| formula | symmetry | method | atomic volume [Å³ per atom] |
|---|---|---|---|
| BaBiLa | Imm2 | PET-OMAD-S (machine-learned potential) | 37.7 |